Mn substituting for Cu at the coincidence interface of Al-terminated θ-CuAl2(001) with two sheets of graphene, one solute atom per 1.08 nm², matched at 3:20 surface cells, rotated by 15°, graphene strained by 3.5% and -0.4%
functional: rev-vdW-DF2
remark: the same calculation in r2SCAN missed its lab check; an idealized interface, with no sites tried inside the graphene
ΔW_sep per solute atom (Rice-Wang), solute on the CuAl2 fracture surface, negative for embrittlement: -0.04 eV